First-principles data

Within r2SCAN with spin-orbit coupling, Bi₂CdSnO₆ (space group Pc, monoclinic) is found to have a valence-band-edge spin splitting calculated with r²SCAN of 4 meV, a Rashba spin-orbit coupling strength at the top of the valence band in r2SCAN of 0.05 eV Å, a r²SCAN spin-splitting energy ΔE at the CBM of 245 meV and a r2SCAN VBM valley splitting of 0.000 meV.
LiBTe2 (space group I-42d) was studied in r2SCAN with spin-orbit coupling, where its valence-band-edge spin splitting calculated with r²SCAN equals 42 meV, its Rashba spin-orbit coupling strength at the top of the valence band in r2SCAN equals 0.66 eV Å, its uniaxial share of the spin texture around the valence band maximum, calculated with r2SCAN equals 50 %, its r2SCAN overall share of valence-band-edge spins along a single axis equals 50 % and its r²SCAN spin-splitting energy ΔE at the CBM equals 0.000 meV.
GeCl2 (space group P41212) was studied in r2SCAN with spin-orbit coupling, where its valence-band-edge spin splitting calculated with r²SCAN equals 0.000 meV, its r²SCAN spin-splitting energy ΔE at the CBM equals 7 meV and its r2SCAN VBM valley splitting equals 0.000 meV.
Within r2SCAN with spin-orbit coupling, TlCoO₂ (space group P2₁/m, monoclinic) is found to have a valence-band-edge spin splitting calculated with r²SCAN of 0.000 meV, a Rashba spin-orbit coupling strength at the top of the valence band in r2SCAN of 0.00 eV Å, a r²SCAN spin-splitting energy ΔE at the CBM of 0.000 meV, a r²SCAN conduction-band-edge Rashba constant of 0.00 eV Å and a r2SCAN VBM valley splitting of 0.000 meV.
Ag2HgSI2 (space group Cmc21) was studied in r2SCAN with spin-orbit coupling, where its valence-band-edge spin splitting calculated with r²SCAN equals 17 meV, its Rashba spin-orbit coupling strength at the top of the valence band in r2SCAN equals 0.18 eV Å, its uniaxial share of the spin texture around the valence band maximum, calculated with r2SCAN equals 91 %, its r2SCAN overall share of valence-band-edge spins along a single axis equals 90 % and its r²SCAN spin-splitting energy ΔE at the CBM equals 0.000 meV.
Within r2SCAN with spin-orbit coupling, MgPtF₆ (space group R3̄, rhombohedral) is found to have a valence-band-edge spin splitting calculated with r²SCAN of 0.000 meV, a Rashba spin-orbit coupling strength at the top of the valence band in r2SCAN of 0.00 eV Å, a r²SCAN spin-splitting energy ΔE at the CBM of 0.000 meV, a r²SCAN conduction-band-edge Rashba constant of 0.00 eV Å and a r2SCAN VBM valley splitting of 0.000 meV.
Within r2SCAN with spin-orbit coupling, silver antimony selenide (space group Fd3̄m, cubic) is found to have a valence-band-edge spin splitting calculated with r²SCAN of 0.000 meV, a Rashba spin-orbit coupling strength at the top of the valence band in r2SCAN of 0.00 eV Å, a r²SCAN spin-splitting energy ΔE at the CBM of 0.000 meV, a r²SCAN conduction-band-edge Rashba constant of 0.00 eV Å and a r2SCAN VBM valley splitting of 0.000 meV.
Bi2InAlSe6 (space group P3m1) was studied in r2SCAN with spin-orbit coupling, where its valence-band-edge spin splitting calculated with r²SCAN equals 97 meV, its r²SCAN spin-splitting energy ΔE at the CBM equals 73 meV, its r²SCAN conduction-band-edge Rashba constant equals 1.08 eV Å, its r²SCAN single-axis weight of the spin polarisation at the bottom of the conduction band equals 50 % and its overall uniaxial spin fraction at the conduction band minimum in r²SCAN equals 50 %.
Within r2SCAN with spin-orbit coupling, KLi2Sb (space group Pmmn) is found to have a valence-band-edge spin splitting calculated with r²SCAN of 0.000 meV, a Rashba spin-orbit coupling strength at the top of the valence band in r2SCAN of 0.00 eV Å, a r²SCAN spin-splitting energy ΔE at the CBM of 0.000 meV, a r²SCAN conduction-band-edge Rashba constant of 0.00 eV Å and a r2SCAN VBM valley splitting of 0.000 meV.
Within r2SCAN with spin-orbit coupling, Sr₂PbO₃ (space group C2, monoclinic) is found to have a valence-band-edge spin splitting calculated with r²SCAN of 3 meV, a Rashba spin-orbit coupling strength at the top of the valence band in r2SCAN of 0.19 eV Å, a uniaxial share of the spin texture around the valence band maximum, calculated with r2SCAN of 97 %, a r2SCAN overall share of valence-band-edge spins along a single axis of 97 % and a r²SCAN spin-splitting energy ΔE at the CBM of 24 meV.
Within r2SCAN with spin-orbit coupling, BaCaCdBiAs (space group Cmc21) is found to have a valence-band-edge spin splitting calculated with r²SCAN of 73 meV, a Rashba spin-orbit coupling strength at the top of the valence band in r2SCAN of 2.12 eV Å, a uniaxial share of the spin texture around the valence band maximum, calculated with r2SCAN of 96 %, a r2SCAN overall share of valence-band-edge spins along a single axis of 90 % and a r²SCAN spin-splitting energy ΔE at the CBM of 137 meV.
Within r2SCAN with spin-orbit coupling, beryllium polonide (space group P6₃mc, hexagonal) is found to have a valence-band-edge spin splitting calculated with r²SCAN of 0.000 meV, a Rashba spin-orbit coupling strength at the top of the valence band in r2SCAN of 0.00 eV Å, a r²SCAN spin-splitting energy ΔE at the CBM of 4 meV and a r2SCAN VBM valley splitting of 0.000 meV.